Calculated properties

| Compound | Symmetry | Method | Bulk modulus [GPa] | measured |
|---|---|---|---|---|
| Al | Fm-3m | EAM (force field) | 75 | bulk modulus 75 GPa (adiabatic) |